First-principles data

PET-OMat-S (machine-learned potential) run on Al2NiRu [P4/mmm], -1.5% equibiaxial strain in (001) finished: strain energy = 5.424 meV atom⁻¹, direction-averaged in-plane stress σ_ip (positive for tension) = -4.521 GPa
rev-vdW-DF2 run on tin(II) telluride (SnTe) [Cmcm], under uniaxial strain of -1.5% in the [100] direction, other dimensions fixed finished: strain energy = 1.728 meV atom⁻¹, uniaxial tensile stress (negative in compression) = -1.143 GPa
PET-OMat-S (machine-learned potential) run on B2ScTa [Pmn21], +1.5% (010) biaxial strain, out-of-plane dimension fixed finished: strain energy = 8.081 meV atom⁻¹, direction-averaged in-plane stress σ_ip (positive for tension) = 6.800 GPa
LDA run on ordered Ti0.5Hf0.5O2 [F-43m], +1% (001) biaxial strain, out-of-plane dimension fixed finished: strain energy = 3.270 meV atom⁻¹, direction-averaged in-plane stress σ_ip (positive for tension) = 1.970 GPa
PET-OMat-S (machine-learned potential) run on N5Sc4Y [I4/mmm], uniaxial [001] strain of -0.5% finished: strain energy = 0.330 meV atom⁻¹, uniaxial tensile stress (negative in compression) = -1.700 GPa
PET-OMat-S (machine-learned potential) run on Co2Ni4Pd [R-3m], +2.4% equibiaxial strain in (0001) finished: strain energy = 15.40 meV atom⁻¹, direction-averaged in-plane stress σ_ip (positive for tension) = 8.421 GPa
PBEsol run on CdZnSn2O6 [R3], +1.12% shear strain between [1-100] and [0001] finished: strain energy = 0.127 meV atom⁻¹, σ_shear = 0.309 GPa
PBEsol run on CuAu-ordered Ga0.5Al0.5N, shear strain of +3% between the [110] and [001] directions finished: strain energy = 4.999 meV atom⁻¹, σ_shear = 4.896 GPa
GFN1-xTB (tight binding) run on ordered Ge0.25Si0.75 [Cmcm], uniaxial [001] strain of +3% finished: strain energy = 6.847 meV atom⁻¹, uniaxial tensile stress (negative in compression) = 3.174 GPa
PBEsol run on PZT 50/50 (Pb2ZrTiO6) [I4mm], -1.6% equibiaxial strain in (001) finished: strain energy = 4.497 meV atom⁻¹, direction-averaged in-plane stress σ_ip (positive for tension) = -3.128 GPa
PET-OMAD-S (machine-learned potential) run on ζ-FeZn13, +1.6% equibiaxial strain in (001) finished: strain energy = 2.991 meV atom⁻¹, direction-averaged in-plane stress σ_ip (positive for tension) = 2.133 GPa
vdW-DF-cx run on MoSTe [R3m], -1.2% biaxial strain in the (0001) plane finished: strain energy = 4.361 meV atom⁻¹, direction-averaged in-plane stress σ_ip (positive for tension) = -2.716 GPa